First-principles data

Calculations on a neutral titanium vacancy in Cr2Ti4Ge5 [Ibam] with PBEsol yield a vacancy-induced change in total magnetic moment of 0.00 μB. With r2SCAN+rVV10, we obtain for a neutral Te vacancy in wurtzite CdTe [P63mc] a vacancy-induced change in total magnetic moment of 0.00 μB.